Simulation summary

Within DFT (LDA), AsBi₂Zr₆ (space group P31m) is found to have a density of states within about 0.4 eV of the Fermi level of 0.859 states/eV per atom.
Within vdW-DF-cx+U, In(Pd) in BaLa₂O₅Pd (space group P4/mbm) (1-in-4 replacement) is found to have a net spin moment of the cell of 0.999 μB and a largest spin moment on one atom of 0.608 μB.
Within HISS, a slab model of the (010) surface of OZr₂ (about 8 Å thick, with hafnium in place of the outermost zirconium) (remark: doubtful: this k-mesh is coarse for a metal) is found to have a work function of 3.9 eV.
BaCaPbSe₄Sr (space group P2/m) was studied in DFT (r2SCAN) (remark: doubtful), where its electron effective mass equals 0.46 electron masses.
As(Si) in Co₂CuSi₂ (space group P4/mbm) (1-in-12 replacement) was studied in HSE12, where its density of states within about 0.4 eV of the Fermi level equals 0.178 states/eV per atom.
Within rVV10, a 2D form of nickel selenide (NiSe) (space group P3̄m1) (4-layer) is found to have a work function of 4.8 eV.
The (001) surface plane of Nb₄Pt (space group C2/m) (slab thickness = 8.2 Å) was studied in DFT (r2SCAN), where its density of states within about 0.2 eV of the Fermi level equals 1.006 states/eV per atom.
C substituting for As (site 7 of 8) in InAl3B4As8 (space group Cm) (1 in 24) was studied in DFT (r2SCAN), where its lattice constant a equals 6.379 Å, its lattice constant b equals 3.683 Å, its lattice constant c equals 24.96 Å, its mean distance from the doped site to its nearest neighbour equals 1.566 Å and its change in volume per atom equals -3.173 %.
Bi₂NiTi₄ (space group I4/mcm) was studied in DFT-PBEsol, where its volume equals 19 Å³ per atom.
Within rVV10, Mo₂S₈TiW (space group P3m1) is found to have a density of states within about 0.4 eV of the Fermi level of 0.165 states/eV per atom.
The (100) surface of Cu2ZrS3 (space group C2/m) (9.1 Å film) was studied in DFT (r2SCAN), where its surface energy equals 0.4 J/m².
Within DFT-PBEsol, the (100) surface plane of GeRh₂ (space group Pnma) (slab thickness = 10.8 Å) is found to have a surface energy of 2.1 J/m².
Within DFT-PBEsol, Sn(Ge) in Cu₂GeO₄ (space group C2/c) (1-in-4 replacement) (remark: doubtful: it relaxed to a cell whose proportions differ from the given one's by over 8%) is found to have a calculated gap between filled and empty levels of 0.000 eV.
Within hybrid DFT (HSE06), P(C) in C₂Hf₄N₃Ti (space group Immm) (1-in-6 replacement) is found to have a density of states within about 0.4 eV of the Fermi level of 0.266 states/eV per atom.
Within r²SCAN+rVV10, GaPdRuZn (space group F4̄3m) is found to have a volume of 13 Å³ per atom.
S₃SeTaW (space group Pm) was studied in r²SCAN+D3(BJ), where its density of states within about 0.2 eV of the Fermi level equals 0.350 states/eV per atom.